With MACE-MPA-0+D3(BJ) (machine-learned potential), we obtain for SrAg2SiO3Se (space group P1, #1) (remark: without LO-TO splitting) a top zone-centre optical mode of 948 cm-1. Calculations on PbCdTe2 (space group R3m) with PET-OMat-S (machine-learned potential) (remark: without LO-TO splitting) yield a top zone-centre optical mode of 127 cm-1. Calculations on C30H32N2O2 (space group P-1, #2) (at 4 GPa) with rVV10 (remark: doubtful: the cell isn't fully relaxed; without LO-TO splitting) yield a top zone-centre optical mode of 3135 cm-1. Calculations on the Nb-Mn-Cu compound Nb2MnCu9 (space group P4/mmm, #123) with PET-OMat-S (machine-learned potential) (remark: not the ground state; without LO-TO splitting) yield a top zone-centre optical mode of 226 cm-1. With EAM (force field), we obtain for TaMo7 (space group Immm) (remark: without LO-TO splitting) a top zone-centre optical mode of 277 cm-1. With PET-OMat-S (machine-learned potential), we obtain for Nb3Co3Ge2Si (space group P-62m) (remark: without LO-TO splitting) a top zone-centre optical mode of 369 cm-1. With PET-OMAD-S (machine-learned potential), we obtain for magnesium mercury lead phosphide (MgHgPb2P4) (space group I-4, #82) (remark: without LO-TO splitting) a top zone-centre optical mode of 349 cm-1. With PET-OMat-S (machine-learned potential), we obtain for MoRuCoAl9 (space group R3) (remark: without LO-TO splitting) a top zone-centre optical mode of 420 cm-1.